First-principles data

Calculations on Tl2CdSnSe4 in I-42m, No. 121 (temperature: 300, doping: 20) with r²SCAN's bands with HSE06's correction to the gap (with spin-orbit coupling) yield a calculated bandgap including spin-orbit coupling (negative if the bands overlap) of 0.88 eV.
With r²SCAN's bands with HSE06's correction to the gap (with spin-orbit coupling), we obtain for CsRb2Au3Bi2 in R-3m (temperature: 300, doping: 20) a calculated bandgap including spin-orbit coupling (negative if the bands overlap) of 1.17 eV.
With r²SCAN's bands with HSE06's correction to the gap (with spin-orbit coupling), we obtain for chalcopyrite copper gallium diselenide (temperature: 300, doping: 20) a calculated bandgap including spin-orbit coupling (negative if the bands overlap) of 1.33 eV.
Calculations on half-Heusler TiPdSn in F-43m (temperature: 300, doping: 20) with r²SCAN's bands with HSE06's correction to the gap (with spin-orbit coupling) yield a calculated bandgap including spin-orbit coupling (negative if the bands overlap) of 0.71 eV.